Computed values

Compound, System, Theory, Remark, Result
N on C's site with added H near the interface of nitrided SiO2 on the polar faces of 4H-SiC, "1.4 Å into the 4H-SiC from interface 1, the Si face, (0001), of 4H-SiC against nitrided SiO2", DFT-HSE06, one site in one model; its depth differs with its charge; this method missed its lab check, "A_iso(29Si) of the atom with the highest spin population, q = +1 -70.2 MHz"
regular Si-Si bond with added Cl near the SiO2/Si(001) interface (model 3), 1.6 Å into the Si from interface 1, DFT-HSE06, one site in one model; the passivant doesn't stay bonded at the defect; the defect moves or rebonds away from this site; its depth differs with its charge; this method missed its lab check, "A_iso(29Si) of the atom with the highest spin population, q = 0 -248.5 MHz"
N vacancy near the interface of SiO2 on Si3N4 (model 2), "2.2 Å into the amorphous Si3N4 from interface 2, at a site bonded to 3 Si", DFT-HSE06, one site in one model; this method missed its lab check, "A_iso(29Si) of the atom with the highest spin population, q = -2 -15.2 MHz"
Si vacancy near the SiO2/Si0.75Ge0.25(110) interface (Si0.75Ge0.25 strained to Si), "0.8 Å into the Si0.75Ge0.25 from interface 2, at a site bonded to 1 O + 3 Si", DFT-HSE06, one site in one model; its rebonding leaves an atom further out short of a bond; this method missed its lab check, "A_iso(29Si) of the atom with the highest spin population, q = +1 -245.7 MHz"
interstitial H near the HfSiO4/Si(001) interface, "7.9 Å into the Si from interface 2, the lower (001) face of Si against HfSiO4, bonded to 2 Si at charge +1, bonded to 1 Si at charge -1", DFT-HSE06, one site in one model; this method missed its lab check, "A_iso(29Si) of the atom with the highest spin population, q = 0 -137.9 MHz"
Si vacancy near the interface of HfO2/SiO2 on Si0.75Ge0.25(001) strained in-plane to Si, "4.5 Å into the Si0.75Ge0.25 from interface 4, the lower (001) face of Si0.75Ge0.25 against SiO2, at a site bonded to 1 Ge + 3 Si", DFT-HSE06, one site in one model; this method missed its lab check, "A_iso(29Si) of the atom with the highest spin population, q = -1 -425.8 MHz"
single Si vacancy in the near-interface region of Si2N2O on (001)-oriented Si, "5.2 Å into the Si from interface 1, at a site bonded to 4 Si", DFT-HSE06, one site in one model; this method missed its lab check, "A_iso(29Si) of the atom with the highest spin population, q = -1 -410.2 MHz"
interstitial Si near the interface of Si4O5N2 on Si(001), "1.6 Å into the Si from interface 1, bonded to 1 N + 1 O + 1 Si at charge +2, bonded to 2 Si at charge -1", DFT-HSE06, one site in one model; the defect moves or rebonds away from this site; this method missed its lab check, "A_iso(29Si) of the atom with the highest spin population, q = +1 -18.4 MHz"
V_O near the SiO2/GaN(1-100) interface, "3.9 Å into the amorphous SiO2 from interface 1, at a site bonded to 2 Si", DFT-HSE06, one site in one model; this method missed its lab check, "A_iso(29Si) of the atom with the highest spin population, q = +1 -243.1 MHz"